First-principles data

Within r²SCAN, BiInMgO6Zn in No. 33 is found to have a bulk modulus B of 140 GPa. Within r²SCAN, Li2SrHfO4 in I-42m is found to have a bulk modulus B of 80 GPa. Within r²SCAN, Cu2Mg3S4 in No. 166 is found to have a bulk modulus B of 86 GPa. Zr6CoGe2 in P-62m was studied in r²SCAN, where its bulk modulus B equals 124 GPa.